## Y4Hf3 (space group #139)
optB88-vdW results
remark: doubtful: it includes the strain energy of another functional's geometry
E_form: 0.13 eV per atom

## ordered Rb0.4Na0.6Br (space group #12), under uniaxial strain of -0.5% in the [001] direction
r2SCAN meta-GGA results
volume per atom: 32.5 Å3/atom

## FeSeO (space group P21/c), -2.4% biaxial strain in the (100) plane
HSE06 hybrid DFT results
calculated minimum vertical band gap: 3.024 eV
energy relative to the unstrained structure: 16.87 meV per atom
mean in-plane normal stress in the tension-positive convention: -9.549 GPa

## In4Ga2Se5S (space group #156), under uniaxial strain of +2.4% in the [1-100] direction
HSE06+D3 results
calculated band gap Eg: 1.16 eV

## Ti3NbO8 (space group Cmmm)
WC results
magnetization M: 0.08 μB/atom

## Cd2Pb3Sn3S8 (space group #25), +1.5% uniaxial deformation along [100], cell otherwise fixed
GGA-PBEsol results
energy relative to the unstrained structure: 1.369 meV per atom
axial stress under uniaxial loading (tensile positive): 1.435 GPa

## ZrCo2P2 (space group #139)
GGA-PBEsol results
average DOS within approximately ±0.2 eV of the Fermi level: 0.484 states/eV per atom
DOS spin polarization near EF: 0.33 %
maximum spin magnetic moment on a single atom: 0.480 Bohr magnetons
E_MAE (easy axis > 0): 0.027 meV per atom
uniaxial magnetocrystalline anisotropy constant Ku (positive for easy axis): 0.354 MJ/m³
atomic orbital magnetic moment (most magnetic element): 0.018 Bohr magnetons

## Pd5AuC2 (space group #5)
HSE06 hybrid DFT results
volume per atom: 13.4 Å3/atom

## Ge5CdSe4Te2 (space group Pmm2)
PET-OMAD-S (machine-learned potential) results
lowest q = 0 optical phonon frequency ν_opt (minus sign if imaginary): -116.2 cm^-1

## LuAu2Sn (space group #225)
r2SCAN meta-GGA results
average DOS within approximately ±0.4 eV of the Fermi level: 0.315 states/eV per atom

## V5MnFe4 (space group #123), +1.5% (001) biaxial strain
GGA-PBEsol results
relative change in the (001) interplanar spacing: -1.773 %

## CdFeIr2 (space group #225)
DFT-LDA results
calculated band gap Eg: 0.00 eV

## Ca3Mg2Cu2P4 (space group #164)
MACE-MPA-0+D3(BJ) (machine-learned potential) results
E_form: -0.94 eV per atom

## NiCo2Al3 (space group I4/mmm)
r2SCAN meta-GGA results
density ρ: 6.161 g/cm³
mean nearest-neighbour distance: 2.460 Å
unit-cell parameter a: 4.023 Å
c-axis length: 17.16 Å
mean Ni-site bond distance (CN = 8): 2.476 Å

## SnMo2Se2Te4 (space group P3m1)
PET-OMat-S (machine-learned potential) results
remark: doubtful: it includes the strain energy of another functional's geometry
E_form: -0.19 eV per atom

## Ti2SnS3Se3 (space group #156)
rev-vdW-DF2 results
volume per atom: 21.7 Å3/atom

## Pb2Hg2SSe3 (space group P3m1)
HSE12 results
calculated band gap Eg: 1.24 eV

## Cu2InSn (space group #65)
DFT-LDA results
calculated band gap Eg: 0.00 eV

## NbMnAs (space group P-62m)
GGA-PBEsol results
remark: not the ground state
E_form: -0.48 eV per atom

## CO2-III (space group #64), under uniaxial strain of +1.2% in the [100] direction
PBEsol+D3 results
directionally averaged hole effective mass (harmonic mean): 2.646 m_e

## Cs2TcF6 (space group #164)
DFT-LDA results
remark: doubtful: it includes the strain energy of another functional's geometry
E_form: -2.80 eV per atom

## HgZn2Cd2STe4 (space group #1)
HSE06 hybrid DFT results
unit-cell parameter a: 6.253 Å
unit cell dimension b: 7.592 Å
c-axis length: 7.698 Å
density ρ: 5.997 g/cm³
mean nearest-neighbour distance: 2.582 Å

## Ti3TaCo4Si4 (space group Pmm2)
MACE-MPA-0 (machine-learned potential) results
E_form: -0.46 eV per atom

## Ni2CoCuIn8 (space group P422), on the lattice of Ni2AgCuIn8
PET-OMat-S (machine-learned potential) results
isotropic shear modulus μ (Hill approximation): 11.85 GPa
E_VRH: 32.25 GPa
elastic tensor component C11: 78.56 GPa
elastic tensor component C12: 45.41 GPa
elastic tensor component C13: 30.49 GPa
elastic tensor component C33: 32.82 GPa